At the r²SCAN level, BAs [F-43m, no. 216] ((100) biaxial tension, equal in-plane strains, zero out-of-plane normal stress) shows an in-plane normal stress (along [010], at the highest stress, positive in tension) of 30.1 GPa, an in-plane normal stress (perpendicular to [010] in the plane, at the highest stress, positive in tension) of 30.1 GPa, a shortest B-As distance (among the unstrained crystal's neighbours, at the highest stress) of 2.32 Å and a longest B-As distance (among the unstrained crystal's neighbours, at the highest stress) of 2.32 Å.